Q: What does r²SCAN give for an O atom (neighbours Ga at 1.87 Å (which has 4 O), Zn at 2.04 Å (4 O), In at 2.19 Å (6 O), In at 2.23 Å (6 O); 2.38 Å from the defect) at interstitial H (charge -1; as H on metal; nearest metals In at 1.8 Å, Zn at 1.8 Å, Ga at 2.8 Å, In at 2.9 Å and Zn at 3.0 Å) in non-crystalline In–Ga–Zn oxide with [In]:[Ga]:[Zn] = 4:2:3 (remark: not checked against measurements; a learned potential made the glass; usually not the lowest form at this charge; without the cell's charged background, about 0.2 eV higher per unit of positive charge; with the core hole its sign may differ)?
A: The initial-state O 1s binding-energy shift (relative to its element's mean in the defect-free film) is 0.23 eV and the initial-state O 1s binding-energy shift (relative to the same atom without the defect) is -0.61 eV.

Task: estimate the r²SCAN result for an O atom (bonded to 1 In and 2 Ga; 2.79 Å from the defect) at interstitial H (charge -1; as a hydroxyl; nearest metals Zn at 2.5 Å, In at 2.6 Å, Ga at 2.6 Å, Zn at 2.6 Å and Zn at 2.7 Å) in non-crystalline In–Ga–Zn oxide with [In]:[Ga]:[Zn] = 2:1:2 (remark: not checked against measurements; a learned potential made the glass; it may ionize in a larger cell; metals trap two of the electrons, and in HSE06 such forms are almost never as stable as charge +1; without the cell's charged background, about 0.2 eV higher per unit of positive charge; with the core hole its sign may differ).
Answer: initial-state O 1s binding-energy shift (relative to its element's mean in the defect-free film) 0.05 eV and initial-state O 1s binding-energy shift (relative to the same atom without the defect) -0.10 eV

Task: estimate the r²SCAN result for an O atom (bonded to 1 In, 1 Ga and 1 Zn; 3.74 Å from the defect) (the higher in shift of 2 such) at an O vacancy holding one H (charge +1; as H on metal; the missing O was bonded to 1 Ga and 2 Zn; nearest metals Ga at 1.9 Å, Zn at 2.1 Å, Zn at 2.2 Å, Zn at 3.0 Å and Ga at 3.0 Å) in InGaZnO4 (amorphous, low density, 5.24 g/cm³) (remark: not checked against measurements; a learned potential made the glass; includes a lasting rearrangement of the glass; without the cell's charged background, about 0.2 eV higher per unit of positive charge; with the core hole its sign may differ).
Answer: initial-state O 1s binding-energy shift (relative to its element's mean in the defect-free film) 0.26 eV and initial-state O 1s binding-energy shift (relative to the same atom without the defect) 0.35 eV

Task: estimate the r²SCAN result for an O atom (bonded to 2 Ga and 1 Zn; to 2 Ga and 2 Zn without the defect; 2.53 Å from the defect) at an O vacancy holding two H (charge 0; as two H on metals; the missing O was bonded to 1 In, 1 Ga and 2 Zn; nearest metals Ga at 1.8 Å, Zn at 1.8 Å, Zn at 2.5 Å, In at 2.9 Å and Zn at 3.5 Å) in non-crystalline In–Ga–Zn oxide with [In]:[Ga]:[Zn] = 1:3:6 (remark: not checked against measurements; a learned potential made the glass; includes a lasting rearrangement of the glass; with the core hole its sign may differ).
Answer: initial-state O 1s binding-energy shift (relative to its element's mean in the defect-free film) 0.03 eV and initial-state O 1s binding-energy shift (relative to the same atom without the defect) -0.50 eV